Simulation summary

We ran RPBE//rev-vdW-DF2 on Zn-precovered Ru(0001) (15.7 Zn per nm²) with adsorbed RuCl4 (1.02 nm² surface supercell) (remark: the same calculation in rev-vdW-DF2 missed its lab check on clean surfaces; it may split as it lands) and found that its shift in adsorption energy vs. the clean surface (positive if weaker) is 2.03 eV.
When SiH3/Mo(110) with 1.7 acac nm⁻² preadsorbed (1.75 nm² cell, acac: acetylacetonate) is calculated with RPBE//rev-vdW-DF2 (remark: the same calculation in rev-vdW-DF2 missed its lab check on clean surfaces; an adsorbed state may be short-lived; the search may have missed a lower arrangement of the layer; the clean surface's cell may differ in width), the shift in adsorption energy vs. the clean surface (positive if weaker) is 0.08 eV.
We ran r2SCAN+rVV10//rev-vdW-DF2 on RhCl3 adsorbed on Rh(111) precovered with 9.9 CO per nm² (1.01 nm² cell) (remark: the same calculation in rev-vdW-DF2 missed its lab check on clean surfaces; an adsorbed state may be short-lived; it may split as it lands; the slab's lower magnetic state isn't used) and found that its shift in adsorption energy vs. the clean surface (positive if weaker) is 2.85 eV.